Ti2NiGa [P4/mmm], on the lattice of Sc2NiGa by DFT-HSE06 -> calculated energy band gap 0.0 eV
Ga4AlAsSb4 [R3m] by DFT-PBEsol -> calculated energy band gap 0.0 eV
anti-K2NiF4-type Ca4Sb2O, on the lattice of Ca4Bi2O by evGW0@r²SCAN -> calculated energy band gap 2.2 eV
VPd7 [I4/mmm] by HISS -> calculated energy band gap 0.0 eV
ZrPtSSe3 [P3m1], +2.25% biaxial strain in the (0001) plane by HISS+SOC -> calculated energy band gap 0.8 eV
Ti5MoAl2C4 [P3m1] by DFT-HSE06 -> calculated energy band gap 0.0 eV
In3BN4 [P-43m], at 3 GPa by DFT-HSE06 -> calculated energy band gap 0.9 eV
Cd2AlBiO6 [R3] by MS1 -> calculated energy band gap 0.9 eV
LiHfIrGe [F-43m], on the lattice of LiHfIrSi by DFT-HSE06 -> calculated energy band gap 2.3 eV
TiVCN [P4mm] by HSEsol+SOC -> calculated energy band gap 0.0 eV
cubic CsPbCl3 [Pm-3m] by M06-SX -> calculated energy band gap 3.2 eV
InBiSb2O6 [Pc] by DFT-HSE06 -> calculated energy band gap 3.5 eV
InGa2AlAs4 [Pmm2] by CAM-B3LYP -> calculated energy band gap 3.7 eV
ZnN6 [P21/c], +1.5% uniaxial strain along [010], other dimensions held by DD-r²SCANH -> calculated energy band gap 6.6 eV
KLaIn2I6 [R3] by DFT-HSE06 -> calculated energy band gap 3.2 eV
Cs2SnHgBr6 [R-3], +3.6% biaxial strain in the (0001) plane by DFT-PBEsol -> calculated energy band gap 0.2 eV